First-principles data

[SG4] In1 N6 Sc2 Y3 in Cmmm: reciprocal of the direction-averaged inverse hole effective mass = 0.407 m₀
[HSE12] Au1 Lu3 O6 in P-1, in the Lu3CuO6 lattice: calculated bandgap = 4.50 eV